Computed values

Compound  System  Method  Remark  Result
clean Pt(111)  Si atom (in C3H9Si; bonded to 3 C, and to Pt of the surface) of the adsorbed product of the step SiHMe3 → SiMe3* + H*, surface coverage 0.94 nm⁻²  r2SCAN+rVV10  the program warned about the relaxation's electronic state; the product may have lower forms  shortest bond length Si-C 1.87 Å; longest bond length Si-C 1.88 Å; bond length Si-Pt (to the surface) 2.35 Å; height above the adsorbate-free surface's top heavy atom 2.5 Å
bare 4H-polytype SiC(11-20)  surface Si atom (bonded to 3 C, and to O of the adsorbate; 0.1 Å below the adsorbate-free surface's top heavy atom) beside intact adsorbed MeOH, surface coverage 0.93 nm⁻²  r2SCAN+rVV10  at best metastable, as a reacted form is lower  shortest bond length Si-C 1.80 Å; longest bond length Si-C 1.88 Å; bond length Si-O (to the adsorbate) 1.81 Å